Computed values

[r²SCAN] amorphous InGaZnO4, Zn atom (bonded to 4 O; 3.10 Å from the defect) at interstitial H (charge -1; as a hydroxyl; nearest metals Zn at 2.2 Å, Zn at 2.4 Å, In at 2.8 Å, Ga at 2.9 Å and Zn at 3.1 Å) (remark: not checked against measurements; a learned potential made the glass; metals trap two of the electrons, and in HSE06 such forms are almost never as stable as charge +1; includes a lasting rearrangement of the glass; without the cell's charged background, about 0.2 eV higher per unit of positive charge; with the core hole its sign may differ): initial-state Zn 1s binding-energy shift (relative to its element's mean in the defect-free film) = 0.33 eV, initial-state Zn 1s binding-energy shift (relative to the same atom without the defect) = 0.12 eV